Simulation summary

Task: estimate the r2SCAN meta-GGA result for KCuPdF6 [Pmmm].
Answer: maximum spin polarization of the current over all directions 0.0 %, maximum altermagnetic spin splitting 0.00 eV and mean altermagnetic band splitting 0.000 eV

Task: estimate the GGA-PBE result for LiCa2IO6 [R-3].
Answer: density 4.24 g/cm3, energy relative to the most stable decomposition products -111 meV atom⁻¹ and E_coh per atom 4.34 eV atom⁻¹

Task: estimate the r2SCAN meta-GGA result for Ru2SiB2 [I4/mmm].
Answer: volume per atom 10.6 Å3/atom

Task: estimate the r2SCAN meta-GGA result for NaTl2ScF6 [P4/mmm].
Answer: theoretical VBM–CBM gap 4.18 eV